Compound	Symmetry	Theory	Volume-normalised absorption cross-section of a small spherical particle in water over 400–700 nm [μm²/μm³]	Volume-normalised absorption cross-section of a small spherical particle in water over 700–1350 nm [μm²/μm³]
ZnAu$_{8}$Sc$_{2}$	Immm, No. 71	DFT-r2SCAN	19	4.9
InAg$_{8}$	I4/mmm, No. 139	DFT-r2SCAN	34	0.73
CaRhSn3	I4mm	DFT-r2SCAN	17	4.8
Pt$_{3}$CaSi$_{2}$	C2/m, No. 12	DFT-r2SCAN	20	5.1
RuNi$_{4}$Nb	F-43m, No. 216	DFT-r2SCAN	8.9	3.3
PtGd$_{2}$	Pnma, No. 62	DFT-r2SCAN	21	5.9
Sc2Fe3Ru	P63/mmc	DFT-r2SCAN	13	3.9
Ta$_{2}$Te$_{3}$	P2$_{1}$/m, No. 11	r2SCAN+rVV10	10	4.5
SnAg$_{5}$Ba$_{6}$	Immm, No. 71	DFT-r2SCAN	23	11
antiperovskite AlLa$_{3}$N	-	r2SCAN+rVV10	23	3.8
AuMn$_{4}$Ti$_{5}$	P4/mmm, No. 123	DFT-r2SCAN	11	5.0
Ga$_{2}$Sc$_{6}$CN	Fm-3m, No. 225	DFT-r2SCAN	11	2.8
NbCoB4	P6/mmm	DFT-r2SCAN	13	4.3
Rh$_{12}$Ca$_{2}$Si$_{7}$	P-3, No. 147	DFT-r2SCAN	17	4.6
Cu7Ag	P4/mmm	DFT-r2SCAN	29	0.95
Ba3Cu2As4	C2/m	r2SCAN+rVV10	15	5.0